Computed values

glassy InGaZnO4, Ga atom (bonded to 4 O; 2.60 Å from the defect) at an O vacancy holding one H (charge +1; as H on metal; the missing O was bonded to 1 In, 1 Ga and 1 Zn; nearest metals Zn at 1.9 Å, Ga at 2.0 Å, In at 2.2 Å, Ga at 2.6 Å and Ga at 2.9 Å) | r²SCAN (remark: not checked against measurements; a learned potential made the glass; without the cell's charged background, about 0.2 eV higher per unit of positive charge; with the core hole its sign may differ) | initial-state ΔBE(Ga 1s) vs. the Ga mean in the defect-free film: -0.18 eV | initial-state Ga 1s core-level binding energy shift relative to the same atom in the defect-free structure: -0.13 eV